Simulation summary

* Si(111) with one H bonded to every outermost Si atom, etch step H(g) → H (on the site's own Si), with the surface's Si-Si (the named bond) parted, which frees SiH2(OH)2 (the first reaction of H• near the Si-Si back bond of (*Si)SiH(OH)2), 1.15 nm² cell: HSE06-D3(BJ)//r²SCAN+rVV10 (remark: not checked against measurements) adsorption energy before reaction (negative if bound) 0.05 eV
* clean Si(001)-2x1, reaction SiH2Cl2(g) → SiHCl2* + H* (dissociative adsorption; SiHCl2 goes to the C atom and H to the Si atom) at the two atoms of one dimer (bare Si and bare C), 2.36 nm² cell: rev-vdW-DF2//r²SCAN+rVV10 (remark: not checked against measurements) adsorption energy before reaction (negative if bound) -0.52 eV, reaction energy (from the separated reactants to the product) -2.43 eV
* α-AlF3(01-12) decorated with a single added AlF3 unit, ligand transfer F* + SiBr4 → Br* + SiFBr3, which hands Br to the added Al atom (originally bonded to 5 F), 1.92 nm² cell: HSE06-D3(BJ)//r²SCAN+rVV10 (remark: not checked against measurements) adsorption energy before reaction (negative if bound) -0.76 eV, reaction energy (from the separated reactants to the adsorbed products, before desorption) -0.47 eV, reaction energy (from the separated reactants to the separated products, in the surface's lowest form found) -0.17 eV
* clean Ge(001)-2x1, reaction SiCl2(g) → SiCl2* (addition to dangling bonds; the Si atom bridges the two sites) at the two atoms of one dimer (bare Ge and bare Ge), 2.56 nm² cell: HSE06-D3(BJ)//r²SCAN+rVV10 (remark: not checked against measurements; one of the step's bonds has already formed) adsorption energy before reaction (negative if bound) -1.51 eV
* Si0.5Ge0.5(100)-(2×1), with one F on each dimer atom, etch step F2(g) → F (on a further Ge) + F (on the site's own Ge), with none of the surface's bonds parted (the first reaction of F2 near the Ge-Si dimer bond of (*Ge)2(*SiF)GeF), 1.22 nm² cell: RPBE//r²SCAN+rVV10 (remark: not checked against measurements; one random arrangement of the alloy) adsorption energy before reaction (negative if bound) 0.20 eV
* amorphous SiO2 with a surface OH concentration of 4.1 × 10¹⁴ cm⁻², etch step (*O)Si(OH)3 + H2O(g) → *OH + Si(OH)4(g) (H2O breaking the last Si-O back bond; once the site has reacted with 2 H2O), at the Si that starts bonded to O at 1.61, O at 1.61, O at 1.63 and O at 1.65 Å, whose 1.63 Å bond breaks, 1.45 nm² cell: HSE06-D3(BJ)//r²SCAN+rVV10 (remark: not checked against measurements; one patch of a glass that a learned potential made; one site of one small amorphous model; the surface is metastable, as it has a lower form) adsorption energy before reaction (negative if bound) -0.67 eV, reaction energy (from the separated reactants to the separated products) 0.98 eV, reaction energy (from the separated reactants to the separated products, at the best site found) 0.75 eV, reaction energy (from the separated reactants to the adsorbed products, before desorption) -0.44 eV
* β-Si3N4(0001) with 6.0 NH2 and 6.0 NH per nm², etch step (*N)2(*NH)Si(OH) + H2O(g) → (*N)2Si(OH)2···*NH2 (H2O adding across the Si-N back bond (to *NH)), 1.50 nm² cell: RPBE//r²SCAN+rVV10 (remark: not checked against measurements) adsorption energy before reaction (negative if bound) -0.25 eV, reaction energy (from the separated reactants to the product) 1.73 eV
* H-passivated GaN(0001), reaction NH3(g) + H* → NH2* + H2(g) (exchange with a surface group; the molecule's H atom bonds to the surface group's H atom, and the rest of the molecule stays on the surface) at a surface Ga atom, H on three top atoms in four, 1.05 nm² cell: rev-vdW-DF2//r²SCAN+rVV10 (remark: not checked against measurements) adsorption energy before reaction (negative if bound) -1.78 eV, reaction energy (from the separated reactants to the separated products) -0.42 eV, reaction energy (from the separated reactants to the adsorbed products, before desorption) -0.58 eV, desorption energy of the gaseous product 0.16 eV